First-principles data

transition-state theory on rev-vdW-DF2//r²SCAN+rVV10 predicts that the reaction [C5H7O2]* + Ru(EtCp)(dmpd) → dmpd* + [C5H7O2]Ru(EtCp)* (Ru(EtCp)(dmpd) = (2,4-dimethylpentadienyl)(ethylcyclopentadienyl)ruthenium) at a full inhibitor layer of acetylacetone (enol) (bound by Hacac → C5H7O2* + ½ H2; 3.4 per nm²), less one molecule per cell, on clean TiN(100) (1.78 nm² cell, gas at 10 Pa) (remark: not checked against measurements; a structure isn't fully relaxed; from a constrained structure, not a true saddle; its electronic state is in doubt; with estimated vibrations) has a base-10 logarithm of the unimolecular rate constant from the adsorbed state in s⁻¹ at 250 °C of -38.8.
rev-vdW-DF2//r²SCAN+rVV10 gives NH2 adsorbed at the a-SiO2 surface with an F density of 4.1 per nm² (coverage 0.69 per nm², intact) (remark: not checked against measurements; one small patch, and a learned potential made the glass; the surface is metastable, as it has a lower form) an Ead (negative values indicate attraction to the surface) of -0.44 eV.
transition-state theory on rev-vdW-DF2//r²SCAN+rVV10 gives the reaction Hf(NMe2)4 → Hf(NMe2)3* + NMe2* (Hf(NMe2)4 = tetrakis(dimethylamido)hafnium) at a full inhibitor layer of pivalic acid (bound by tBuCOOH → C5H9O2* + ½ H2; 3.8 per nm²), less one molecule per cell, on clean (0001) facet of Ru (1.57 nm² cell, gas at 10 Pa) (remark: not checked against measurements; from a constrained structure, not a true saddle; the final products' energy is unknown; the inhibitors move aside, over an unknown barrier; with estimated vibrations) a base-10 logarithm of the per-site net rate in s⁻¹ at 150 °C, assuming no competing reactions of -42.3, a base-10 logarithm of the per-site net rate in s⁻¹ at 250 °C, assuming no competing reactions of -35.5 and a base-10 logarithm of the per-site net rate in s⁻¹ at 350 °C, assuming no competing reactions of -30.9.
ωB97M-V//ωB97X-D3(BJ) predicts that the gas-phase dissociation Zr(NMe2)3⁻ → Zr(NMe2)2⁻ + NMe2 (remark: not checked against measurements; more diffuse functions might bind the anion more) has an E_diss at 0 K of 3.57 eV.